Simulation summary

When As on S's site in Ta2Sb2S7 (space group Imm2) (site 4d at 0 0.31 0.18) is calculated with r²SCAN+rVV10 with HSE06 band edges, the unpaired-electron count n_unp at a net charge of 0 is 1 and the unpaired-electron count n_unp at a net charge of -1 is 0.00.
When a Nb antisite on the Sc site (Nb(Sc)) in wolframite-type scandium orthoniobate is calculated with r²SCAN with HSE06 band edges, the unpaired-electron count n_unp at a net charge of +2 is 0.00, the unpaired-electron count n_unp at a net charge of +1 is 1, the unpaired-electron count n_unp at a net charge of 0 is 2 and the unpaired-electron count n_unp at a net charge of -1 is 3.